Calculated properties

When the reaction CH3* + H* → CH4(g) (recombinative desorption) at two neighbouring top atoms (Ga-CH3 and Ga-H) on otherwise H-covered GaN(0001), with one Si atom in the nearest like top site that isn't bonded to the site (H on three top atoms in four, 1.05 nm² cell) is calculated with RPBE//r2SCAN+rVV10 (remark: not checked against measurements; includes a rearrangement after desorption; its electronic state is in doubt), the desorption energy of the gaseous product is -0.55 eV.
When the etch step *RuO3 + *Cl → RuO3Cl(g) (the Ru is an adatom, and takes Cl from the terrace) on Ru(0001) with 6.0 Cl per nm² on its terrace (1.01 nm² cell) is calculated with RPBE//r2SCAN+rVV10 (remark: not checked against measurements; the open-shell product is less sure; the product is barely a minimum), the product desorption energy is 2.16 eV.
We ran r2SCAN+rVV10 on the etch step *Ni + *Cl → NiCl(g) (the Ni is an adatom, and takes Cl from the terrace) on NiAl(110) at a terrace Cl density of 1.1 per nm² (0.92 nm² cell) (remark: not checked against measurements; the open-shell product is less sure) and found that its product desorption energy is 3.57 eV.
When the reaction SiH4(g) + Cl* → H* + SiH3Cl(g) (exchange with a surface group; the two bonds swap partners) at a surface Si atom on Cl-covered Si(001)-2×1 (2.36 nm² cell) is calculated with ωB97M-V//r2SCAN+rVV10 with a CCSD(T) cluster correction (remark: not checked against measurements; includes a rearrangement after desorption), the desorption energy of the gaseous product is 0.05 eV.
When the etch step (*O)3SiBr + HF(g) + H2O(g) → (*O)2SiBrF + *OH + H2O(g) (HF breaking the Si-O back bond, with H2O as the proton's relay) on α-cristobalite SiO₂(101) at a single-silanol coverage of 4.9 groups/nm² (1.63 nm² cell) is calculated with HSE06-D3(BJ)//r2SCAN+rVV10 (remark: not checked against measurements; a better way to the gas may need less), the desorption energy of the gas-phase product is 0.69 eV.
When the ligand transfer F* + SiCl2(CH3)2 → Cl* + SiFCl(CH3)2, which hands Cl to a top Ti atom (originally bonded to 4 O and 2 F) on anatase TiO₂(101) fluorinated to 10.3 F per nm² (1.16 nm² cell) is calculated with RPBE//r2SCAN+rVV10 (remark: not checked against measurements; includes a rearrangement after desorption), the product desorption energy is -1.50 eV.
When the reaction O-H* + Hf(NMe2)4 → O-Hf(NMe2)3* + HNMe2 (first ligand exchange) on hydroxylated MgO(111) with 13.1 bridging OH per nm² (0.91 nm² cell) is calculated with rev-vdW-DF2//r2SCAN+rVV10 (remark: not checked against measurements; includes a rearrangement after desorption), the desorption energy of the gaseous product is -0.06 eV.
We ran HSE06-D3(BJ)//r2SCAN+rVV10 on the etch step *OH + *OH → *O + H2O(g) (H2O forming from OH and a neighbouring OH; once the site has reacted with 2 HF) on amorphous HfO₂ with an unpassivated surface (1.19 nm² cell) (remark: not checked against measurements; a better way to the gas may need less; one patch of a glass that a learned potential made) and found that its product desorption energy is 1.02 eV.
When the reaction O-H* + Hf(NMe2)4 → O-Hf(NMe2)3* + HNMe2 (first ligand exchange) on GaN(0001), with OH on three in four of the top Ga atoms and H2O on the rest (1.05 nm² cell) is calculated with RPBE//r2SCAN+rVV10 (remark: not checked against measurements; includes a rearrangement after desorption; other bonds change too; the polar slab has an unscreened field), the desorption energy of the gaseous product is -1.54 eV.
We ran RPBE//r2SCAN+rVV10 on the etch step *NbOF2 + *F → NbOF3(g) (the Nb is an adatom, and takes F from the terrace) on Nb(110) with a terrace F coverage of 3.3 nm⁻² (1.23 nm² cell) (remark: not checked against measurements) and found that its desorption energy of the gas-phase product from its most stable adsorbed configuration found is 1.70 eV.
We ran rev-vdW-DF2//r2SCAN+rVV10 on the reaction O-H* + Ta(NtBu)(NEt2)3 → O-Ta(NtBu)(NEt2)2* + HNEt2 (first ligand exchange) on hydroxylated hexagonal La₂O₃(0001) surface with 10.0 OH/nm² (1.20 nm² cell) (remark: not checked against measurements; includes a rearrangement after desorption) and found that its desorption energy of the gaseous product is -0.62 eV.
We ran rev-vdW-DF2//r2SCAN+rVV10 on the etch step *WBr3 + *Br → WBr4(g) (the W is an adatom, and takes Br from the terrace) on W(110) with 3.5 Br per nm² on its terrace (1.13 nm² cell) (remark: not checked against measurements; the open-shell product is less sure) and found that its desorption energy of the gas-phase product from its most stable adsorbed configuration found is 5.69 eV.